rev-vdW-DF2 predicts that F_ad on the (111) face of Cu (5.9 F/nm² adlayer (3 per cell), weakest-bound atom in its most stable position, in the presence of the other adatoms) has a F height above the topmost atoms of the clean surface of 1.44 Å, a F–Cu NN distance of 2.08 Å, a minimum separation between this F and the remaining F adatoms of 4.41 Å and a q_Bader(F) of -0.67 e.

rev-vdW-DF2 gives the TS geometry for migration of atomic fluorine into Pd(111) (most weakly bound F adatom at a coverage of 10.1 atoms/nm² (6 per cell), the rest remaining adsorbed, between its most stable surface site and its most stable subsurface site within 2.15 Å of the surface) (remark: the saddle leads to a state with a displaced host atom) a F height above the topmost atoms of the clean surface of -0.48 Å, a F–Pd NN distance of 2.17 Å, a F-to-nearest-F distance of 2.50 Å, a minimum separation between this F and the remaining F adatoms of 2.50 Å and a q_Bader(F) of -0.63 e.

rev-vdW-DF2 predicts that the transition state for F diffusion into Si/Ti-terminated TiSi(210) (axes b < c < a, the most weakly bound atom of an adsorbed layer of 10.3 F atoms/nm² (10 per cell), with the others left on the surface, between its most stable site up to 2.15 Å deep and that 2.15 to 4.3 Å deep) has a F height above the topmost atoms of the clean surface of -3.03 Å, a F–Si NN distance of 1.83 Å, a F–Ti NN distance of 2.02 Å, a minimum separation between this F and the remaining F adatoms of 4.77 Å and a q_Bader(F) of -0.95 e.

rev-vdW-DF2 gives the transition state for F diffusion into Si/Ti-terminated Ti5Si3(0001) (F at 2.1 at./nm², between its strongest binding sites on the surface and within 2.15 Å below it) a F height above the topmost atoms of the clean surface of -0.36 Å, a F–Ti NN distance of 2.02 Å and a q_Bader(F) of -0.85 e.

rev-vdW-DF2 predicts that subsurface F interstitial in Si-terminated C49-TiSi2(021) (axes a < c < b, 1.2 F atoms/nm², most stable site 2.37 to 4.73 Å deep) (remark: the real surface would probably be partly covered by its own adatoms; metastable, as a structure with a displaced host atom lies lower) has a F height above the topmost atoms of the clean surface of -3.80 Å, a F–Si NN distance of 1.72 Å, a F–Ti NN distance of 2.06 Å and a q_Bader(F) of -0.96 e.

rev-vdW-DF2 predicts that subsurface interstitial F under the Ni/Si-terminated NiSi(010) surface (axes b < a < c, 1.7 F atoms/nm², most stable site 2.15 to 4.3 Å deep) has a F height above the topmost atoms of the clean surface of -2.35 Å, a F–Si NN distance of 1.67 Å and a q_Bader(F) of -0.92 e.